Calculated properties

Vacancy-mediated migration of manganese in W<sub>2</sub>C (space group P-31m, #162) (replacing tungsten, with a tungsten-site vacancy as its partner) was studied in optB86b-vdW on r2SCAN geometries (remark: not checked against measurements; a lower path may be missing; activation energies built on it missed their lab check), where its migration barrier (along [001]) equals 2.56 eV, its upper bound on the migration barrier (in all three dimensions) equals 2.62 eV and its top of the highest hop in which the guest moves (above the lowest guest-vacancy pair) equals 1.68 eV.
the third transition state in the aqueous cleavage of the Si-N bond of Si(OSiH3)(NH2)2-NHSiH3 (a cluster model of silicon oxynitride) by HF2⁻ with NH4⁺ (3 further explicit waters, etchant at 1 mol/L, its parts already together, associative path; at this point: Si-F forms) was studied in ωB97M-V/SMD//B3LYP-D4, where its Si-N Wiberg bond order (bond to the leaving group) equals 0.78, its intrinsic atomic orbital charge on the central Si equals 1.85 e, its intrinsic atomic orbital charge on the leaving N equals -1.19 e and its Si-F Wiberg bond order (forming bond) equals 0.06.
Within r2SCAN+rVV10, PH<sub>3</sub> adsorbed on low-cristobalite SiO<sub>2</sub>(101) with a surface Si–H density of 4.9 nm⁻² (not dissociated, surface concentration 0.61E14 cm-2) is found to have a shortest nonbonded distance from adsorbate P to surface O of 3.46 Å and a largest change in P-H bond length on adsorption of -0.002 Å.
Si-O bond rupture in the Si(CF<sub>3</sub>)(OH)<sub>2</sub>-OSiH<sub>3</sub> model cluster by water in aqueous solution, representing a low-k film or a silane monolayer (3 additional explicit water molecules, pure water, associative mechanism) was studied in ωB97M-V/SMD//B3LYP-D4 (remark: this method missed its lab check), where its electronic energy of the reactant complex relative to the separated reactants equals -46.2 kJ/mol, its electronic energy of the first transition state relative to the separated reactants (Si-O forms) equals -36.1 kJ/mol, its electronic energy of the first intermediate relative to the separated reactants (adduct) equals -42.8 kJ/mol, its electronic energy of the second transition state relative to the separated reactants (H transfer) equals -23.6 kJ/mol, its electronic energy of the second intermediate relative to the separated reactants (adduct) equals -23.9 kJ/mol and its electronic energy of the third transition state relative to the separated reactants (H transfer) equals -18.3 kJ/mol.
SiH<sub>4</sub> adsorbed at 3.4 acac nm⁻² precoverage on the Si-terminated CoSi<sub>2</sub>(111) surface (1.49 nm² cell, acac: acetylacetonate) was studied in rev-vdW-DF2 (remark: this method missed its lab check on clean surfaces; the surface itself rearranges; the layer rearranges into a lower form than its reference; the layer has a lower arrangement that the search missed; the clean surface's cell may differ in width), where its change in adsorption energy from the clean surface (positive if weaker) equals 0.02 eV.
Within DFT-r2SCAN, a vacancy of O next to interstitial H in rhombohedral LaAlO3 (space group R-3c) (charge +1) (remark: such values missed their lab check; the H fills the vacancy) is found to have an initial-state O 1s binding-energy shift from the perfect crystal (mean over 8 atoms 2.6 Å from the defect's centre) of 0.27 eV, an initial-state O 1s binding-energy shift from the perfect crystal (one atom 3.6 Å from the defect's centre) of 0.09 eV and an initial-state O 1s binding-energy shift from the perfect crystal (mean over 2 atoms 3.8 Å from the defect's centre) of 0.26 eV.
a single Y adatom on Ru(10-10) was studied in transition-state theory on RPBE with PBEsol's prefactor (remark: the same calculation in r2SCAN+rVV10 missed its lab check on barriers; the program warned about an electronic state; the slab's magnetism may be an artefact), where its rate per path of hopping in the second easiest direction (25 °C) equals 2.3e-06 s⁻¹, its rate per path of hopping in the second easiest direction (100 °C) equals 0.0081 s⁻¹, its rate per path of hopping in the second easiest direction (250 °C) equals 90 s⁻¹ and its rate per path of hopping in the second easiest direction (400 °C) equals 16000 s⁻¹.
Within B3LYP-D4/C-PCM with no outer waters, TiCl<sub>3</sub>(OH)<sub>2</sub>(H<sub>2</sub>O)²⁻ (aq) (distorted octahedral geometry, doublet spin state) is found to have a highest harmonic wavenumber of 3811 cm-1.
The reaction Cu(tfac)* + Cl* + Htfac(g) → Cu(tfac)2* + HCl(g) (tfac = trifluoroacetylacetonate) at a top Cu atom (originally bonded to 4 Cl) on CuCl<sub>2</sub> (001) surface (1.67 nm² supercell) was studied in rev-vdW-DF2//r2SCAN+rVV10 (remark: not checked against measurements; a lower magnetic state may exist; a state is an ion pair, not a neutral adsorbed molecule; its electronic state is in doubt), where its reaction energy of the ligand's uptake equals 0.03 eV.
a free-standing (101) slab of polar orthorhombic (Pca21) ZrO<sub>2</sub> with 8 cation layers (polar axis along c, 1×2 cell, F⁻ adsorption on the positive face and F-for-O substitution on the negative face, 1 of each per 74 Å² cell) was studied in one-shot HSE06 on r2SCAN+rVV10 orbitals and geometries (remark: not checked against measurements; includes the effect of the field from its faces' net charge; the bare film is only metastable), where its energy change from the bare film (per pair of charges put on the faces, taking up HF and giving off H2O, negative if favorable) equals -4.973 eV.
W<sub>Hf</sub>-C<sub>O</sub> in HfZrO<sub>4</sub> (space group Pc, #7) (polar orthorhombic phase, Hf and Zr in alternate (001) planes, charge 0, at a 3-fold site of O, C1 symmetry, local vibrational mode: the only one, mainly a stretch of W-C) was studied in PBEsol at r2SCAN's lattice (remark: its lab check passed, but had no case like this), where its harmonic wavenumber equals 1045 cm-1.
A vanadium-for-zinc substitution in ZnInGaO<sub>4</sub> (space group R3m, #160) (ordered structure, +3 charge state) was studied in r2SCAN + T-matrix (remark: not checked against measurements; the defect's scattering is probably a little low; a charged defect's resonance can depend on the cell's size; the real, disordered material conducts heat much less well), where its lowest resonant phonon-scattering frequency (sharp or broad, from the scattering phase shifts) equals 2.0 THz.
Within DFT-PBEsol, polar orthorhombic HfO<sub>2</sub> (space group 29) with cation-site La at 6.25% and compensating O vacancies on 1.56% of the O sublattice (polar-phase (001) in-plane lattice, ε<sub>∥</sub> = +2%, this phase in its lowest-energy epitaxial orientation, single quasirandom Hf<sub>30</sub>La<sub>2</sub>O<sub>63</sub> supercell) (remark: not checked against measurements) is found to have a shortest edge of the pseudocubic cell of 4.989 Å, a middle edge of the pseudocubic cell of 5.145 Å and a longest edge of the pseudocubic cell of 5.364 Å.
Within RPBE ΔSCF on r2SCAN+rVV10 geometries, a C atom (in C2H5Al; bonded to 2 H and Al, and to 2 Ta of the surface) of reacted AlMe2Cl (split into C2H5Al (on Ta), H (on Ta) and Cl (on Ta)) on clean Ta(110) surface (coverage = 0.81/nm2) (remark: its lab check passed, but had no case like this; other products may be lower) is found to have a core-level C 1s binding energy (from the Fermi level, calibrated to one measured line) of 283.25 eV.
The perfect dislocation of pure screw character in GaAs (space group F-43m, #216) (Burgers vector 1/2⟨110⟩, line along ⟨110⟩, core structure: glide set, reconstructed with a double period, dipole array with cores 20 Å apart) was studied in DFT-r2SCAN (remark: not checked against measurements), where its smallest bond angle (at the core) equals 91 degrees, its largest bond angle (at the core) equals 127 degrees, its lowest change in an atom's Voronoi volume from the bulk (at the core) equals -3.6 % and its highest change in an atom's Voronoi volume from the bulk (at the core) equals 5.7 %.
Mn on Si's site in 3C-SiC (space group F-43m) (3C polytype, charge -1, spin 2, about Cs symmetry, nucleus: C with 3 Si at 1.83 to 1.86 Å and 1 Mn at 2.01 Å, 2.01 Å from the atom with the most spin) was studied in DFT-HSE06, where its isotropic ¹³C hyperfine coupling a equals -11.6 MHz, its axial ¹³C hyperfine coupling b (A∥ = a + 2b) equals -1.64 MHz, its net spin on the atom (in its Voronoi cell) equals -0.052 electrons, its net s spin on the atom (in its PAW sphere) equals -0.008 electrons and its net p spin on the atom (in its PAW sphere) equals -0.053 electrons.
Within optB88-vdW//rev-vdW-DF2, the reaction Mo(N(CH3)2)4* → Mo(N(CH3)2)3* + N(CH3)2* on Mo(321) precovered with 10.8 O per nm² (1.67 nm² cell) (remark: the same calculation in rev-vdW-DF2 missed its lab check on clean surfaces' barriers; the barrier may be far too high, as the path may not begin at the reactant's lowest pose; the layer rearranges into a higher form than its reference, and a lower one may exist) is found to have an energy of the transition state relative to the gas-phase reactant of -3.00 eV.
Within HSE06 on r2SCAN geometries, an In atom (bonded to 6 O; to 5 O without the defect; 3.18 Å from the defect) at an O vacancy (charge +2; the missing O was bonded to 4 In; nearest metals In at 2.1 Å, In at 2.2 Å, In at 2.4 Å, In at 2.7 Å and In at 3.2 Å) in amorphous InGaO_x (In/Ga = 2/1) (remark: such values missed their lab check, which had only other elements; a learned potential made the glass) is found to have a quadrupole coupling C_Q of ¹¹⁵In of -178 MHz.
the decomposition of Si<sub>3</sub>H<sub>8</sub>* into SiH<sub>3</sub>SiH<sub>2</sub>SiH<sub>2</sub>* and H* over Ni/Si-terminated NiSi(010) (lattice constants ordered b < a < c) was studied in optB88-vdW//rev-vdW-DF2 (remark: not checked against measurements; an adsorbate has partly split), where its reaction energy (each species adsorbed separately) equals -0.94 eV.
A surface F atom (bonded to Hf; 0.5 Å below the adsorbate-free surface's top heavy atom; one of 2 alike) beside reacted SF4 (split into F3S (with no bond to the surface) and F (on Hf)) on monoclinic HfO<sub>2</sub> (-111) surface after fluorination (18.3 × 10¹⁴ F atoms/cm²) (coverage = 0.76/nm2) was studied in r2SCAN+rVV10 (remark: the surface is metastable, as it has a lower form; other products may be lower), where its bond length F-Hf equals 1.91 Å.
An O atom (bonded to 1 In and 2 Ga; 2.98 Å from the defect) at interstitial H (charge -1; as H on metal; nearest metals Ga at 1.6 Å, In at 2.1 Å, Ga at 2.8 Å, Ga at 2.8 Å and Ga at 2.8 Å) in amorphous In-Ga oxide (In:Ga = 1:2) was studied in DFT-r2SCAN (remark: such values missed their lab check; a learned potential made the glass; usually not the lowest form at this charge), where its quadrupole coupling C_Q of ¹⁷O equals 5.51 MHz and its field-gradient asymmetry η equals 0.22.
Within HISS, H interstitial in amorphous In-Sn-O (In:Sn = 5:1) (155-atom supercell, sample 1, E<sub>F</sub> at the CBM, referenced to ½H<sub>2</sub>) (remark: a learned potential made the glass; not checked against measurements) is found to have a formation energy at the most stable site (charge +1) of -1.53 eV and a formation energy at the most stable site (charge -1, counting only the hydride at -1) of 0.70 eV.
Within DD-r2SCAN, Ti<sub>Si</sub>-Mg<sub>Si</sub> in β-Si<sub>3</sub>N<sub>4</sub> (net spin moment: 0 μB for charge -2, 1 μB for charge -3) (remark: the pair isn't bound at some charges; such values missed their lab check) is found to have an emission width at 0 K (electron capture at charge -2) of 0.60 eV and an emission width at 0 K (hole capture at charge -3) of 0.61 eV.
magnesium replacing one molybdenum atom 2.4 Å beneath the silicon-terminated (10-11) face of hexagonal MoSi<sub>2</sub> was studied in RPBE on rescaled rev-vdW-DF2 geometries (remark: the same calculation in rev-vdW-DF2 missed its lab check on pure metals; metastable, as a structure with a displaced host atom lies lower), where its substitution energy (Mg taken from solid Mg, Mo returned to solid Mo) equals 2.43 eV and its segregation energy (from the like site 4.6 Å deep, negative if this site is favored) equals -0.21 eV.
Within PBE0-D3(BJ)/SMD//B3LYP-D4, the aqueous cleavage of the Si-C bond of SiF3-CH2CH2SiH3 (a cluster model of SiC or SiCO) by acid hydrolysis with H3O⁺ (3 further explicit waters, etchant at 1 mol/L, associative path) (remark: this method missed its lab check; the change with temperature is unreliable; probably too high, as the hydronium must stay beside the bond) is found to have a log10 of the Eyring rate per bond in s⁻¹ (80 °C, 1 mol/L of etchant) of -14.9 and a log10 of the Eyring rate per bond in s⁻¹ (160 °C, 1 mol/L of etchant) of -11.8.
Within PBE0-D3(BJ)/SMD//B3LYP-D4, the aqueous cleavage of the Si-O bond of Si(OSiH3)(OH)F-OSiH3 (a cluster model of SiO2) by water (helped by NH3) (3 further explicit waters, etchant at 1 mol/L, associative path) (remark: this method missed its lab check) is found to have a Gibbs energy barrier at 25 °C (largest rise from the reactants or any minimum reached first) of 50.2 kJ/mol and a log10 of the Eyring rate per bond in s⁻¹ (25 °C, 1 mol/L of etchant) of 4.0.
Within binary-encounter-Bethe (BEB) theory on G0W0 levels//ωB97X-D3(BJ), gaseous MnH(CO)2 (name: dicarbonylhydridomanganese) (remark: not checked against measurements; a ground state's spin is unsure) is found to have an electron-impact ionization rate coefficient (Maxwellian electrons, kT = 2 eV) of 5.6e-16 m³/s, an electron-impact ionization rate coefficient (Maxwellian electrons, kT = 3 eV) of 3.1e-15 m³/s, an electron-impact ionization rate coefficient (Maxwellian electrons, kT = 5 eV) of 1.6e-14 m³/s and an electron-impact ionization rate coefficient (Maxwellian electrons, kT = 10 eV) of 7.2e-14 m³/s.
Within rev-vdW-DF2, the reaction 2 MoCl4(g) + 2 N2H4(g) → Mo2N(s) + 3/2 N2(g) + 8 HCl(g) (remark: this method missed its lab check, putting depositions too far uphill) is found to have an electronic reaction energy of -0.63 eV, a reaction free energy with each gas at 1 bar (200 °C) of -4.74 eV, a reaction free energy with each gas at 1 bar (300 °C) of -5.41 eV and a reaction free energy with each gas at 1 bar (400 °C) of -6.08 eV.
Within RPBE, a single Pt atom adsorbed at the B step edge (triangular microfacet) of Ti(0001) (remark: the same calculation in r2SCAN+rVV10 missed its lab check on barriers) is found to have a hopping barrier on the upper terrace of 0.179 eV, a hopping barrier along the step's foot of 0.160 eV, a barrier for descending the step by a hop, from its upper edge of 1.268 eV, a Ehrlich-Schwoebel barrier by a hop (descent saddle less terrace saddle) of 1.028 eV, a barrier for descending the step by exchange, from its upper edge of 0.463 eV and a Ehrlich-Schwoebel barrier by exchange (descent saddle less terrace saddle) of 0.223 eV.
thermal ALD of Ni2Al3 on Al-terminated Ni2Al3(10-11) from NiCp(NO), then Al(C2H5)3 (doses: 10 Pa for 2 s then 100 Pa for 10 s, with 5 s purges) was studied in a mean-field microkinetic model on RPBE//rev-vdW-DF2 (worse than guessing on published processes) (remark: this model missed its lab check; growth from the precursor alone may be false; the model has no sink for the precursor's carbon, so any that stays limits growth; no growth of Ni2Al3, with solid C favoured; that may be false, as this functional puts deposition too far uphill; the co-reactant alone keeps depositing its own metal), where its net Al growth per cycle (300 °C) equals 0.00 atoms/nm², its net Ni growth per cycle (300 °C) equals 0.00 atoms/nm², its net Al growth per cycle (400 °C) equals 0.00 atoms/nm² and its net Ni growth per cycle (400 °C) equals 0.00 atoms/nm².
Within PBEsol (partly with r2SCAN force constants) + T-matrix and Boltzmann transport, Al on Zn's site in ZnTe (space group F-43m) (charge +1, no free-carrier scattering, 1e20 defects/cm³) (remark: the same calculation in r2SCAN missed its lab check on dopants that give free carriers; the defect's scattering is probably a little low) is found to have a lattice thermal conductivity at 300 K (with only the defect's force-constant change) of 20.5 W/(m K).
Si(OH)<sub>3</sub>-F + H<sub>3</sub>O⁺(aq) (acid hydrolysis, Si–F cleavage) (associative pathway, 2 additional explicit waters, etchant concentration 1 mol/L) was studied in ωB97M-V/C-PCM//B3LYP-D4 (remark: this method missed its lab check; probably too high, as the hydronium must stay beside the bond), where its Gibbs energy of the reactant complex relative to the separated reactants (25 °C) equals 21.9 kJ/mol, its Gibbs energy of the first transition state relative to the separated reactants (Si-O forms, 25 °C) equals 62.5 kJ/mol, its Gibbs energy of the intermediate relative to the separated reactants (adduct, 25 °C) equals 63.4 kJ/mol, its Gibbs energy of the second transition state relative to the separated reactants (Si-F breaks and 2 H transfers, 25 °C) equals 88.4 kJ/mol and its Gibbs energy of the product complex relative to the separated reactants (25 °C) equals 66.0 kJ/mol.